formula  symmetry  system  theory  remark  result
Sr$_2$P  Fd$\bar{3}$m, #227  (001) face, 12.5 Å film  optB88-vdW  doubtful: it includes the strain energy of another functional's geometry  surface energy per unit area 0.63 J/m^2
TaPd  P4/nmm  (100) surface, 9.8 Å film  r²SCAN  -  WF 4.02 eV
TlO$_4$Br  Pnma, #62  (001) face, 7.6 Å film  r²SCAN  -  conduction band minimum below the vacuum level 4.08 eV
Ba2SrO3  Fddd  S substituting for O (site 1 of 2), 1 in 12  r²SCAN  -  unit-cell parameter a 7.793 Å; b-axis length 10.75 Å; unit-cell parameter c 24.05 Å; average nearest-neighbor distance at the 6-coordinate dopant site 3.084 Å; per-atom volume change ΔV/V$_0$ 5.543 %
magnesium orthosilicate (Mg$_2$SiO$_4$)  Cmc2$_1$, #36  Zr$_\text{Mg}$ (4-fold site), 1 in 12  LDA  doubtful: the moment doesn't fit the electron count, so bands are partly filled on this k-mesh  total spin magnetic moment of the cell 1.77 Bohr magnetons; highest spin magnetic moment among all atomic sites 1.133 Bohr magnetons
Ca2RhNiGe2  P-4m2  -  r²SCAN  -  near-Fermi-level density of states (DOS, window half-width ≈ 0.4 eV) 0.745 states/eV per atom
Hg4ZnSe2Te3  Cm  neutral Te vacancy (site 3 of 3), 30-atom cell  r²SCAN  -  average outward displacement of the defect's nearest neighbors -0.218 Å; displacement d$_{max}$ of the most displaced host atom 0.940 Å
Ti2MoAl3  Cmmm  (100) surface, 4.1 Å film  HSE12  -  computed band-gap energy 0.00 eV
Ti2Nb2CN3  P4/mmm  neutral C-on-N antisite (next to 2 Nb and 4 Ti), 32-atom cell, from the pure elements  r²SCAN  -  formation energy E$_f$ 1.15 eV
TiNiAl$_2$  P4/mmm, #123  -  r²SCAN  -  near-Fermi-level density of states (DOS, window half-width ≈ 0.4 eV) 0.516 states/eV per atom
Zr3Ti3Ta2N2  Fmmm  -  PBEsol  -  V/N 15.8 Å3/atom
LaY$_2$In$_9$  P4/mmm, #123  Sn$_\text{In}$ (site 3 of 4), 1 in 18  r2SCAN+SOC  -  near-Fermi-level density of states (DOS, window half-width ≈ 0.4 eV) 0.427 states/eV per atom
MnFe$_2$PdNi$_2$  -  (110)-oriented film, about 7 Å thick (on the ordered crystal's own axes), with Co for the outermost Mn  r²SCAN  -  WF 4.55 eV
Zr2Co3Si5  C2/c  Al substituting for Si (site 1 of 3), 1 in 20  PBEsol  -  substitution energy 0.73 eV
La$_6$IrTe$_2$  P$\bar{6}$2m, #189  -  r²SCAN  -  near-Fermi-level density of states (DOS, window half-width ≈ 0.4 eV) 0.971 states/eV per atom; polycrystalline shear modulus in the Voigt-Reuss-Hill approximation 26.27 GPa; Hill-averaged Young's modulus 67.41 GPa; elastic stiffness c11 82.53 GPa; elastic stiffness c12 41.60 GPa; elastic stiffness c13 32.49 GPa
MgPb$_3$S$_4$  C2/m, #12  neutral Mg$_\text{i}$, 48-atom cell, from the pure elements  PBEsol  doubtful  formation energy E$_f$ 0.70 eV
Cd$_4$HgS$_4$Se  P1, #1  As$_\text{S}$ (site 4 of 4), 1 in 12  r²SCAN  -  unit-cell parameter a 4.202 Å; b-axis length 5.949 Å; unit-cell parameter c 11.14 Å; average nearest-neighbor distance at the 4-coordinate dopant site 2.565 Å; per-atom volume change ΔV/V$_0$ 0.620 %
Ti$_3$Ru  P4/mmm, #123  (110) face, 8.6 Å film  PBEsol  -  WF 4.21 eV
Cd5SeTe4  I-4m2  -  LDA  -  directional harmonic mean hole mass ⟨1/m$_h$*⟩⁻¹ 0.095 m₀
In9SnBi2  P4/mmm  -  GAM  -  near-Fermi-level density of states (DOS, window half-width ≈ 0.4 eV) 0.514 states/eV per atom
Zn2CrAl3O8  R-3m  neutral Zn vacancy, 28-atom cell  HSE06  -  computed HOMO-LUMO energy gap ΔE$_{HL}$ 0.986 eV; total spin magnetic moment of the cell 4 Bohr magnetons; highest spin magnetic moment among all atomic sites 1.979 Bohr magnetons
BeZnSn$_2$As$_4$  I$\bar{4}$2m, #121  neutral Zn$_\text{Sn}$, 32-atom cell  HSE06  -  computed largest E$_g$ near the Fermi energy 0.593 eV; computed HOMO-LUMO energy gap ΔE$_{HL}$ 0.000 eV
AuIn$_2$  Fm$\bar{3}$m, #225  -  SG4  -  near-Fermi-level density of states (DOS, window half-width ≈ 0.4 eV) 0.337 states/eV per atom
IrAuSn$_4$  P4/mmm, #123  (101) face, 3.8 Å film  HISS  -  computed band-gap energy 0.00 eV